Computed values

Task: estimate the DD-PBE0 on HSE06 geometries result for Co substituting for Ga (Co(Ga)) in InGaZnO4 (indium gallium zinc oxide) (space group P2/m, #10) (Ga and Zn ordered in rows, charge -1, spin 3/2, about Cs symmetry, nucleus: Ga with 5 O at 1.85 to 2.20 Å, 3.31 Å from the atom with the most spin, mean of 2 alike) (remark: the isotropic part lacks core polarization).
Answer: isotropic hyperfine parameter a(⁶⁹Ga) 7.54 MHz and b(⁶⁹Ga) (axial hf term, A∥ = a + 2b) 0.53 MHz

Task: estimate the HSE result for interstitial Pt in wurtzite GaN (space group P63mc) (charge +3, spin 1/2, about C1 symmetry, nucleus: Ga with 4 N at 1.82 to 2.09 Å and 1 Pt at 2.40 Å, 2.4 Å from the atom with the most spin) (remark: this charge is never the stable one; the isotropic part lacks core polarization).
Answer: isotropic hyperfine parameter a(⁶⁹Ga) -29.5 MHz and b(⁶⁹Ga) (axial hf term, A∥ = a + 2b) 1.37 MHz

Q: What does r2SCAN on HSE06 geometries give for Sr substituting for Ga (Sr(Ga)) in beta-gallium sesquioxide (charge +1, spin 1, on the Ga site with 6 O at a mean 2.00 Å, about Cs symmetry, nucleus: Ga with 4 O at 1.81 to 1.89 Å, 1.89 Å from the atom with the most spin, mean of 2 alike) (remark: a lower, rearranged state exists; the isotropic part lacks core polarization; in a test radical the isotropic part was over 25% off the all-electron value)?
A: The isotropic hyperfine parameter a(⁶⁹Ga) is -31.8 MHz and the b(⁶⁹Ga) (axial hf term, A∥ = a + 2b) is 0.64 MHz.

Task: estimate the HSE result for Ir substituting for Ga (Ir(Ga)) in zinc blende gallium monoarsenide (charge 0, spin 1, about Cs symmetry, nucleus: Ga with 4 As at 2.45 to 2.46 Å, 4.01 Å from the atom with the most spin, mean of 2 alike) (remark: the ground state is unsure; the isotropic part lacks core polarization).
Answer: isotropic hyperfine parameter a(⁶⁹Ga) 48.7 MHz and b(⁶⁹Ga) (axial hf term, A∥ = a + 2b) 2.94 MHz

Task: estimate the DD-PBE0 on HSE06 geometries result for the Ga-Mg pair (Ga(Si)–Mg(Si)) in 4H-carborundum (4H polytype, charge 0, spin 3/2, on the hexagonal site of Si and the quasi-cubic site of Si, about Cs symmetry, nucleus: Ga with 4 C at 1.99 Å, part of the defect, 1.99 Å from the atom with the most spin) (remark: the isotropic part lacks core polarization).
Answer: isotropic hyperfine parameter a(⁶⁹Ga) -31.6 MHz and b(⁶⁹Ga) (axial hf term, A∥ = a + 2b) 2.83 MHz

Q: What does r2SCAN on HSE06 geometries give for the Cd-O pair (Cd(Ga)–O(P)) in zinc blende gallium monophosphide (space group F-43m, #216) (charge -1, spin 1/2, about C3v symmetry, nucleus: Ga with 4 P at 2.36 to 2.37 Å, 7.9 Å from the atom with the most spin, mean of 6 alike) (remark: this charge is never the stable one; probably depends on the cell's size; rough, as it's sensitive to the k-mesh; the isotropic part lacks core polarization; in a test radical the isotropic part was over 25% off the all-electron value)?
A: The isotropic hyperfine parameter a(⁶⁹Ga) is 46.6 MHz and the b(⁶⁹Ga) (axial hf term, A∥ = a + 2b) is 1.02 MHz.

Q: What does r2SCAN on HSE06 geometries give for the F-Ga pair (F(O)–Ga(Hf)) in ordered Hf0.5Zr0.5O2 (space group Pc, #7) (polar orthorhombic phase, Hf and Zr in alternate (001) planes, charge +1, spin 1/2, on the O site with 2 Hf and 1 Zr at a mean 2.11 Å, about C1 symmetry, nucleus: Ga with 5 O at 1.89 to 2.05 Å, part of the defect, 2.02 Å from the atom with the most spin) (remark: a lower, rearranged state exists; the isotropic part lacks core polarization; in a test radical the isotropic part was over 25% off the all-electron value)?
A: The isotropic hyperfine parameter a(⁶⁹Ga) is -75.3 MHz and the b(⁶⁹Ga) (axial hf term, A∥ = a + 2b) is -1.25 MHz.